Computed values

Task: estimate the PBE+D3 result for S incorporated on the Se sublattice in β-InSe (P63/mmc) (site fraction 1/16) (remark: doubtful: it includes the strain energy of another functional's geometry).
Answer: substitution energy -0.10 eV